DFT results

orthorhombic Rb$_2$AgNbS$_4$(100) surface (No. 70), 5.8 Å film by DFT-PBEsol -> E$_{vac}$ − E$_{CBM}$ 3.72 eV
KNi2Se2 (I4/mmm) by LAK -> electronic density of states near the Fermi level (within about 0.4 eV) 1.063 states/eV per atom
trigonal TaAlSi(0001) surface (No. 153), 13.5 Å film by DFT-PBEsol -> electronic density of states near the Fermi level (within about 0.2 eV) 0.506 states/eV per atom
Ca2Pt3NiSi4 (P-4m2), neutral Pt vacancy (4-fold site), 30-atom cell, from the pure elements by DFT-HSE06 (remark: doubtful: it includes the strain energy of another functional's geometry) -> formation enthalpy 2.81 eV
triclinic CaSi$_2$O$_5$ (No. 2), silicon-site gallium (Ga$_{\mathrm{Si}}$) (site 5 of 5), 1 in 8 by SCAN+rVV10 -> M$_{tot}$ per cell 1 μB, maximum atom-resolved spin moment 0.544 μB
cubic VMo$_3$ (No. 225), vanadium-site niobium (Nb$_{\mathrm{V}}$), 1 in 8 by DFT-r2SCAN -> substitution energy 0.21 eV
orthorhombic Ir$_3$Co (No. 47), neutral antisite cobalt on the iridium sublattice (Co$_{\mathrm{Ir}}$) (next to 2 Co and 10 Ir), 32-atom cell, Ir-rich by r²SCAN+rVV10 (remark: doubtful: it includes the strain energy of another functional's geometry) -> formation enthalpy 0.15 eV
tetragonal Ag$_4$Cu(100) surface (No. 129), 11.4 Å film by DFT-HSE06 -> theoretical band gap 0.00 eV
monoclinic Cu$_3$SbTe$_2$Se$_2$ (No. 5) by PET-OMAD-S (machine-learned potential) -> polycrystalline shear wave velocity 1.669 km/s, Debye temperature from elastic wave velocities 192.6 K
tetragonal Hf$_4$MoPd (No. 123) by MACE-MPA-0 (machine-learned potential) -> atomic volume 19.7 Å^3/atom
Ta5Pd (P4/mmm) by EAM (force field) -> compression modulus 189 GPa
rhombohedral MnS$_2$ (No. 166), 2D form, 2 layers by rVV10 -> mean nearest-neighbour (NN) spacing 2.352 Å, out-of-plane distance between the outermost atoms 8.788 Å, average layer spacing d$_{avg}$ 6.115 Å
rhombohedral TiTaV$_2$O$_6$ (No. 146) by DFT-r2SCAN (remark: doubtful: the average over energy may be far from the value at the Fermi level itself, and can even change the other way) -> electronic density of states near the Fermi level (within about 0.4 eV) 0.329 states/eV per atom
rhombohedral Ca$_4$IrO$_6$ (No. 167), iridium-site silver (Ag$_{\mathrm{Ir}}$), 1 in 4 by r²SCAN+rVV10 (remark: doubtful: the cell isn't fully relaxed) -> substitution energy 2.94 eV
Co2PtNi2Al5 (P4/mmm), (110) surface, 6.0 Å film by vdW-DF2 (remark: doubtful: it includes the strain energy of another functional's geometry) -> surface formation energy 1.21 J/m^2
L12 CrPt$_3$(311) surface, 3.5 Å film by DFT-PBEsol -> magnetization M 0.77 Bohr magnetons per atom
tetragonal HfZr$_4$Zn(110) surface (No. 123), 4.4 Å film by DFT-HSE06 -> workfunction 4.02 eV
tetragonal YHfSb (No. 129), neutral vacancy on the hafnium sublattice (V$_{\mathrm{Hf}}$), 24-atom cell, from the pure elements by revTPSS (remark: doubtful: it includes the strain energy of another functional's geometry) -> formation enthalpy 1.78 eV
tetragonal Zr$_2$Rh$_2$Au (No. 127) by PET-OMAD-S (machine-learned potential) -> Hill shear modulus 52.43 GPa, aggregate Young's modulus Y (VRH) 142.3 GPa, single-crystal elastic constant C11 232.9 GPa, single-crystal elastic constant C12 143.8 GPa, single-crystal elastic constant C13 137.7 GPa, single-crystal elastic constant C33 197.9 GPa
tetragonal Hf$_3$Si$_2$ (No. 127), hafnium-site cadmium (Cd$_{\mathrm{Hf}}$) (6-fold site), 1 in 18 by DFT-HSE06 -> electronic density of states near the Fermi level (within about 0.4 eV) 0.421 states/eV per atom
thortveitite-type In$_2$Si$_2$O$_7$, indium-site palladium (Pd$_{\mathrm{In}}$), 1 in 6 by MGGAC -> M$_{tot}$ per cell 1.006 μB, maximum atom-resolved spin moment 0.766 μB
rhombohedral PrTlTe$_2$(11$\bar{2}$0) surface (No. 166), 4.5 Å film by r²SCAN+SOC (remark: doubtful: it includes the strain energy of another functional's geometry) -> surface formation energy 0.35 J/m^2
monoclinic TiAl$_6$ (No. 12) by DFT-r2SCAN -> atomic volume 16.2 Å^3/atom
rhombohedral PdNi$_7$ (No. 166), nickel-site copper (Cu$_{\mathrm{Ni}}$) (site 3 of 4), 3.57% Cu by DFT-r2SCAN -> electronic density of states near the Fermi level (within about 0.4 eV) 1.158 states/eV per atom, spin polarization near E$_F$ -74.62 %, M$_{tot}$ per cell 20.49 μB, maximum atom-resolved spin moment 0.800 μB
Sc2RuZn2 (I4/mmm) by DFT-PBEsol -> compression modulus 105 GPa
V3Rh2Pt (P4/mmm), (110) surface, 5.7 Å film by HSEsol -> theoretical band gap 0.00 eV
monoclinic NiVO$_4$ (No. 15) by DFT-r2SCAN -> theoretical gap between the highest occupied and lowest unoccupied levels 0.019 eV
tetragonal Rb$_2$AsOF$_5$ (No. 107), neutral vacancy on the oxygen sublattice (V$_{\mathrm{O}}$), 36-atom cell, from the pure elements by r²SCAN+D3(BJ)-ATM -> formation enthalpy 1.90 eV
cubic Ni$_2$GeO$_4$ (No. 227), germanium-site manganese (Mn$_{\mathrm{Ge}}$), 1 in 8 by r²SCAN+rVV10 (remark: doubtful: the result may have an error that comes from the set-up or the analysis) -> maximum atom-resolved spin moment 3.138 μB
orthorhombic MgZn$_2$O$_3$ (No. 20), magnesium-site copper (Cu$_{\mathrm{Mg}}$), 1 in 8 by DFT-PBEsol -> M$_{tot}$ per cell 1 μB, maximum atom-resolved spin moment 0.563 μB
monoclinic Al$_6$N$_4$AsP (No. 8) by DFT-PBEsol -> compression modulus 148 GPa
monoclinic La$_3$Rh$_4$Ga$_2$ (No. 12), neutral lanthanum self-interstitial (La$_{\mathrm{i}}$), 27-atom cell by r²SCAN+SOC -> electronic density of states near the Fermi level (within about 0.4 eV) 0.600 states/eV per atom